Calculated properties

An O atom (bonded to 1 In, 1 Ga and 2 Zn; 3.76 Å from the defect) at an O vacancy (charge +2; the missing O was bonded to 2 In and 1 Zn; nearest metals Zn at 2.0 Å, In at 2.5 Å, In at 2.6 Å, Zn at 2.8 Å and Zn at 3.0 Å) in InGaZnO4 (amorphous, quench rate = 270 K/ps) was studied in LAK on r²SCAN geometries (remark: such values missed their lab check; a learned potential made the glass; includes a lasting rearrangement of the glass; the sign means little, as η is near 1), where its ¹⁷O quadrupolar coupling constant C_Q equals -3.04 MHz. Within r²SCAN, an O atom (bonded to 1 In, 1 Ga and 1 Zn; 3.26 Å from the defect) at interstitial H (charge -1; as H on metal; nearest metals Zn at 1.8 Å, In at 1.9 Å, Ga at 2.9 Å, Zn at 3.1 Å and In at 3.1 Å) in amorphous In-Ga-Zn oxide (In:Ga:Zn = 3:2:1) (remark: such values missed their lab check; a learned potential made the glass; usually not the lowest form at this charge) is found to have a ¹⁷O quadrupolar coupling constant C_Q of 5.39 MHz and an EFG tensor asymmetry of 0.71. Within LAK on r²SCAN geometries, an O atom (bonded to 2 In and 1 Ga at 1.84 to 2.15 Å) in a-InGaZnO (In:Ga:Zn = 2:1:1) (sample 3, generated by quenching, no defect introduced) (remark: such values missed their lab check; a learned potential made the glass) is found to have a ¹⁷O quadrupolar coupling constant C_Q of 5.25 MHz. Within LAK on r²SCAN geometries, an O atom (bonded to 2 In and 1 Ga; 3.44 Å from the defect) at an O vacancy holding two H (charge +2; as one H on metal and a hydroxyl; the missing O was bonded to 3 In; nearest metals In at 1.8 Å, In at 2.3 Å, In at 2.3 Å, In at 3.2 Å and In at 3.6 Å) in a-InGaZnO (In:Ga:Zn = 10:1:1) (remark: such values missed their lab check; a learned potential made the glass) is found to have a ¹⁷O quadrupolar coupling constant C_Q of 5.72 MHz. An O atom (bonded to 2 In and 1 Ga; 3.01 Å from the defect) at interstitial H (charge +1; as a hydroxyl; nearest metals Zn at 2.5 Å, Zn at 2.5 Å, In at 2.7 Å, Zn at 2.7 Å and In at 3.0 Å) in a-InGaZnO (In:Ga:Zn = 2:1:3) was studied in LAK on r²SCAN geometries (remark: such values missed their lab check; a learned potential made the glass; the sign means little, as η is near 1), where its ¹⁷O quadrupolar coupling constant C_Q equals -4.41 MHz. Within LAK on r²SCAN geometries, an O atom (bonded to 1 In, 1 Ga and 2 Zn; 3.04 Å from the defect) at an O vacancy (charge +2; the missing O was bonded to 3 In and 1 Zn; nearest metals In at 2.4 Å, In at 2.5 Å, Zn at 2.7 Å, In at 2.9 Å and Zn at 3.1 Å) in a-InGaZnO (In:Ga:Zn = 5:1:6) (remark: such values missed their lab check; a learned potential made the glass) is found to have a ¹⁷O quadrupolar coupling constant C_Q of 4.11 MHz. An O atom (bonded to 2 In and 1 Zn; to 2 In and 2 Zn without the defect; 3.07 Å from the defect) at an O vacancy (charge 0; the missing O was bonded to 1 In and 3 Zn; nearest metals Zn at 1.4 Å, Zn at 1.8 Å, Zn at 1.9 Å, In at 2.3 Å and Zn at 3.0 Å) in amorphous In-Zn-O with In:Zn = 1:1 was studied in LAK on r²SCAN geometries (remark: such values missed their lab check; a learned potential made the glass), where its ¹⁷O quadrupolar coupling constant C_Q equals 2.99 MHz. An O atom (bonded to 4 In at 2.13 to 2.30 Å) in amorphous In-Ga-Zn oxide (In:Ga:Zn = 5:1:3) (defect-free, quenched sample 2) was studied in LAK on r²SCAN geometries (remark: such values missed their lab check; a learned potential made the glass), where its ¹⁷O quadrupolar coupling constant C_Q equals -2.64 MHz. An O atom (bonded to 2 Ga and 1 Zn; 2.65 Å from the defect) at an O vacancy (charge 0; the missing O was bonded to 1 In and 1 Ga; nearest metals Ga at 1.6 Å, In at 1.7 Å, Ga at 2.8 Å, Zn at 3.0 Å and Ga at 3.7 Å) in amorphous In-Ga-Zn oxide (In:Ga:Zn = 1:4:1) was studied in r²SCAN (remark: such values missed their lab check; a learned potential made the glass), where its ¹⁷O quadrupolar coupling constant C_Q equals 4.93 MHz and its EFG tensor asymmetry equals 0.52. Within LAK on r²SCAN geometries, an O atom (bonded to 1 In and 2 Ga at 1.86 to 2.12 Å) in a-InGaZnO (In:Ga:Zn = 2:2:1) (sample 8, generated by quenching, no defect introduced) (remark: such values missed their lab check; a learned potential made the glass) is found to have a ¹⁷O quadrupolar coupling constant C_Q of 4.20 MHz. An O atom (bonded to 3 In and 1 Zn; 3.28 Å from the defect) at interstitial H (charge +1; as a hydroxyl; nearest metals In at 2.6 Å, Zn at 2.6 Å, In at 2.7 Å, In at 2.8 Å and Ga at 3.2 Å) in a-InGaZnO (In:Ga:Zn = 4:1:1) was studied in r²SCAN (remark: such values missed their lab check; a learned potential made the glass), where its ¹⁷O quadrupolar coupling constant C_Q equals 1.97 MHz and its EFG tensor asymmetry equals 0.83. An O atom (bonded to 3 Ga; 2.93 Å from the defect) at an O vacancy (charge 0; the missing O was bonded to 1 In and 2 Ga; nearest metals In at 1.5 Å, Ga at 1.8 Å, Ga at 2.5 Å, Ga at 3.4 Å and Ga at 3.7 Å) in amorphous In-Ga oxide (In:Ga = 1:5) was studied in LAK on r²SCAN geometries (remark: such values missed their lab check; a learned potential made the glass), where its ¹⁷O quadrupolar coupling constant C_Q equals 4.88 MHz. Within LAK on r²SCAN geometries, an O atom (bonded to 3 In and 1 Ga at 1.98 to 2.26 Å) in amorphous In-Ga-O with In:Ga = 3:1 (sample 4, generated by quenching, no defect introduced) (remark: such values missed their lab check; a learned potential made the glass) is found to have a ¹⁷O quadrupolar coupling constant C_Q of 2.02 MHz. Within LAK on r²SCAN geometries, an O atom (bonded to 1 Ga and 3 Zn; 2.87 Å from the defect) at interstitial H (charge -1; as H on metal; nearest metals Zn at 1.6 Å, Zn at 1.8 Å, Ga at 2.8 Å, Ga at 2.9 Å and Ga at 3.1 Å) in amorphous Ga-Zn oxide (Ga:Zn = 1:2) (remark: such values missed their lab check; a learned potential made the glass; usually not the lowest form at this charge) is found to have a ¹⁷O quadrupolar coupling constant C_Q of -2.75 MHz. Within HSE06 on r²SCAN geometries, an O atom (bonded to 3 Ga and 1 Zn; to 2 Ga and 1 Zn without the defect; 2.76 Å from the defect) at interstitial H (charge -1; as H on metal; nearest metals Zn at 1.7 Å, Zn at 1.7 Å, Zn at 2.4 Å, Zn at 3.1 Å and In at 3.1 Å) in amorphous In-Ga-Zn oxide (In:Ga:Zn = 1:3:2) (remark: such values missed their lab check; a learned potential made the glass; usually not the lowest form at this charge) is found to have a ¹⁷O quadrupolar coupling constant C_Q of 3.00 MHz. An O atom (bonded to 1 In, 1 Ga and 1 Zn; 3.19 Å from the defect) at an O vacancy holding one H (charge -1; as H on metal; the missing O was bonded to 1 In and 2 Zn; nearest metals Zn at 1.6 Å, Zn at 1.9 Å, In at 2.0 Å, Zn at 3.0 Å and Zn at 3.1 Å) in amorphous In-Ga-Zn oxide (In:Ga:Zn = 1:1:2) was studied in HSE06 on r²SCAN geometries (remark: such values missed their lab check; a learned potential made the glass; it may ionize in a larger cell; metals trap two of the electrons, and in HSE06 such forms are almost never as stable as charge +1), where its ¹⁷O quadrupolar coupling constant C_Q equals 4.51 MHz. An O atom (bonded to 2 In and 2 Ga; 3.59 Å from the defect) at interstitial H (charge -1; as H on metal; nearest metals Ga at 1.7 Å, Ga at 1.8 Å, In at 2.7 Å, Zn at 3.0 Å and Ga at 3.3 Å) in a-InGaZnO (In:Ga:Zn = 2:1:2) was studied in r²SCAN (remark: such values missed their lab check; a learned potential made the glass; usually not the lowest form at this charge; the sign means little, as η is near 1), where its ¹⁷O quadrupolar coupling constant C_Q equals 2.00 MHz and its EFG tensor asymmetry equals 0.97. Within HSE06 on r²SCAN geometries, an O atom (bonded to 3 Ga at 1.86 to 1.92 Å) (the lower in coupling of 2 such) in non-crystalline Ga2O3 (sample 3, generated by quenching, no defect introduced) (remark: such values missed their lab check; a learned potential made the glass) is found to have a ¹⁷O quadrupolar coupling constant C_Q of 3.38 MHz. Within r²SCAN, an O atom (bonded to 3 In and 1 Zn; 3.74 Å from the defect) at interstitial H (charge +1; as a hydroxyl; nearest metals Zn at 2.3 Å, In at 2.6 Å, In at 2.6 Å, Zn at 2.6 Å and In at 3.0 Å) in amorphous In-Ga-Zn oxide (In:Ga:Zn = 4:2:3) (remark: such values missed their lab check; a learned potential made the glass; the structure isn't a minimum in HSE06; includes a lasting rearrangement of the glass) is found to have a ¹⁷O quadrupolar coupling constant C_Q of 2.34 MHz and an EFG tensor asymmetry of 0.87. Within HSE06 on r²SCAN geometries, an O atom (bonded to 1 In, 1 Ga and 2 Zn; 3.29 Å from the defect) at an O vacancy holding one H (charge -1; as H on metal; the missing O was bonded to 2 In and 2 Zn; nearest metals In at 1.3 Å, In at 1.7 Å, In at 2.8 Å, Zn at 3.8 Å and Ga at 3.8 Å) in a-InGaZnO (In:Ga:Zn = 3:1:2) (remark: such values missed their lab check; a learned potential made the glass; metals trap two of the electrons, and in HSE06 such forms are almost never as stable as charge +1) is found to have a ¹⁷O quadrupolar coupling constant C_Q of 2.96 MHz. Within LAK on r²SCAN geometries, an O atom (bonded to 1 In and 3 Zn; 2.77 Å from the defect) at an O vacancy holding one H (charge -1; as H on metal; the missing O was bonded to 1 In and 3 Zn; nearest metals Zn at 1.5 Å, Zn at 1.7 Å, Zn at 1.8 Å, Zn at 2.6 Å and Zn at 2.9 Å) in amorphous In-Zn-O with In:Zn = 1:3 (remark: such values missed their lab check; a learned potential made the glass; metals trap two of the electrons, and in HSE06 such forms are almost never as stable as charge +1) is found to have a ¹⁷O quadrupolar coupling constant C_Q of 2.84 MHz. An O atom (bonded to 1 In and 2 Ga; to 1 In, 2 Ga and 1 Zn without the defect; 1.90 Å from the defect) at interstitial H (charge +1; as a hydroxyl; nearest metals Ga at 2.4 Å, In at 2.6 Å, In at 2.7 Å, In at 2.9 Å and In at 3.0 Å) in a-InGaZnO (In:Ga:Zn = 1:2:1) was studied in LAK on r²SCAN geometries (remark: such values missed their lab check; a learned potential made the glass; the sign means little, as η is near 1), where its ¹⁷O quadrupolar coupling constant C_Q equals 3.60 MHz. An O atom (bonded to 4 Zn; 3.16 Å from the defect) at an O vacancy (charge +2; the missing O was bonded to 1 Ga and 2 Zn; nearest metals Zn at 2.3 Å, Zn at 2.6 Å, Zn at 2.7 Å, Zn at 2.7 Å and Ga at 3.1 Å) in amorphous Ga-Zn-O with Ga:Zn = 1:5 was studied in r²SCAN (remark: such values missed their lab check; a learned potential made the glass; includes a lasting rearrangement of the glass), where its ¹⁷O quadrupolar coupling constant C_Q equals -2.63 MHz and its EFG tensor asymmetry equals 0.45. Within LAK on r²SCAN geometries, an O atom (bonded to 2 Ga and 2 Zn at 1.90 to 2.12 Å) in amorphous Ga-Zn-O with Ga:Zn = 5:1 (sample 1, generated by quenching, no defect introduced) (remark: such values missed their lab check; a learned potential made the glass) is found to have a ¹⁷O quadrupolar coupling constant C_Q of 2.28 MHz. An O atom (bonded to 1 Ga and 2 Zn at 1.79 to 1.94 Å) in a-InGaZnO (In:Ga:Zn = 1:3:6) (sample 1, generated by quenching, no defect introduced) was studied in r²SCAN (remark: such values missed their lab check; a learned potential made the glass), where its ¹⁷O quadrupolar coupling constant C_Q equals 4.76 MHz and its EFG tensor asymmetry equals 0.61. An O atom (bonded to 3 In and 1 Ga at 1.87 to 2.34 Å) in a-InGaZnO (In:Ga:Zn = 3:1:1) (sample 4, generated by quenching, no defect introduced) was studied in r²SCAN with semicore states (remark: such values missed their lab check; a learned potential made the glass), where its ¹⁷O quadrupolar coupling constant C_Q equals 2.60 MHz.